Simulation summary

compound & symmetry & theory & result \\
\hline
monoclinic Ca2LaNbO6 & Pc, #7 & DFT-r2SCAN & average phonon frequency of the Ca atoms 224 cm^-1; average phonon frequency of the La atoms 126 cm^-1; average phonon frequency of the Nb atoms 247 cm^-1; average phonon frequency of the O atoms 386 cm^-1 \\
orthorhombic Ba2PdH4 & Pnma, #62 & DFT-r2SCAN & average phonon frequency of the Ba atoms 83 cm^-1; average phonon frequency of the Pd atoms 92 cm^-1; average phonon frequency of the H atoms 752 cm^-1 \\